Simulation summary

monoclinic Fe2CoMnB4 (Pm, No. 6) / PET-OMat-S (machine-learned potential) / lowest q = 0 optical phonon frequency ν_opt (minus sign if imaginary) 196.4 1/cm
alpha-Ta2C (P-3m1), -1.5% biaxial strain in the (0001) plane / r²SCAN / lowest q = 0 optical phonon frequency ν_opt (minus sign if imaginary) 125.0 1/cm
tetragonal HfPd2 (I4/mmm, No. 139) / GGA-PBE / lowest q = 0 optical phonon frequency ν_opt (minus sign if imaginary) 129.4 1/cm
W2MoO9 (Cmmm) / PET-MAD-S 1.6 (machine-learned potential) / lowest q = 0 optical phonon frequency ν_opt (minus sign if imaginary) -349.7 1/cm
cubic NbNiSi (F-43m, No. 216) / LAK / lowest q = 0 optical phonon frequency ν_opt (minus sign if imaginary) 244.9 1/cm
cubic Sc3BSn (Pm-3m, No. 221) / BLYP / lowest q = 0 optical phonon frequency ν_opt (minus sign if imaginary) 111.4 1/cm
tetragonal ZrWTe8 (P422, No. 89), lattice fixed to that of TiWTe8 / PET-MAD-S 1.6 (machine-learned potential) / lowest q = 0 optical phonon frequency ν_opt (minus sign if imaginary) 63.17 1/cm
tetragonal Mg2SnSiN4 (I-4, No. 82) / SevenNet-0 (machine-learned potential) / lowest q = 0 optical phonon frequency ν_opt (minus sign if imaginary) 218.2 1/cm